Q: What does r2SCAN+D3(BJ) give for the (010) surface of Pd5CuGa6 (Cmmm) (13.0 Å film)?
A: The workfunction is 4.77 eV.

Task: estimate the vdW-DF2 result for a neutral Li vacancy in K2LiAlH6 (Fm-3m) (40-atom cell, from the pure elements).
Answer: formation enthalpy 3.04 eV